unsupported 12-cation-layer ZrO2 (110) slab cleaved from the cubic Fm-3m phase, bare surfaces, constrained to its original symmetry by r²SCAN+rVV10 (remark: not checked against measurements; keeps its phase only while its symmetry is held) => vertical distance from cation layer 1 to cation layer 2, counted from the surface and averaged over the upper and lower faces 1.375 Å, vertical distance from cation layer 2 to cation layer 3, counted from the surface and averaged over the upper and lower faces 2.081 Å, vertical distance from cation layer 3 to cation layer 4, counted from the surface and averaged over the upper and lower faces 1.653 Å, vertical distance from cation layer 4 to cation layer 5, counted from the surface and averaged over the upper and lower faces 1.889 Å, vertical distance from cation layer 5 to cation layer 6, counted from the surface and averaged over the upper and lower faces 1.736 Å, vertical distance from cation layer 6 to cation layer 7, counted from the surface and averaged over the upper and lower faces 1.849 Å
a free-standing (001) film of 6 cation layers cut from non-polar orthorhombic (Pbcn) Hf0.5Zr0.5O2, indexed on a 5.0 × 5.7 × 5.2 Å cell, Hf and Zr in alternate planes, bare by r²SCAN+rVV10 (remark: not checked against measurements) => vertical distance from cation layer 1 to cation layer 2, counted from the surface and averaged over the upper and lower faces 2.564 Å, vertical distance from cation layer 2 to cation layer 3, counted from the surface and averaged over the upper and lower faces 2.640 Å, vertical distance from cation layer 3 to cation layer 4, counted from the surface and averaged over the upper and lower faces 2.575 Å
isolated HfO2(011) slab of 5 cation layers cleaved from the bulk polar orthorhombic Pmn21 phase, indexed with a = 3.4 Å, b = 5.1 Å, c = 3.8 Å, 1 × (adsorbed F⁻ on the P+ face, F_O on the P− face) per 43 Å² cell by r²SCAN+rVV10 (remark: not checked against measurements; it may have no barrier to the lower form; only metastable) => separation of cation layers 1 and 2 (layer 1 at the face with positive polarization charge) 3.010 Å, separation of cation layers 2 and 3 (layer 1 at the face with positive polarization charge) 3.040 Å, separation of cation layers 3 and 4 (layer 1 at the face with positive polarization charge) 3.048 Å, separation of cation layers 4 and 5 (layer 1 at the face with positive polarization charge) 3.046 Å
a free-standing (100) film of 2 cation layers cut from θ (C2/m) Al2O3, indexed on a 11.8 × 2.9 × 5.6 Å cell, bare by r²SCAN+rVV10 (remark: not checked against measurements) => vertical distance from cation layer 1 to cation layer 2, counted from the surface and averaged over the upper and lower faces 2.828 Å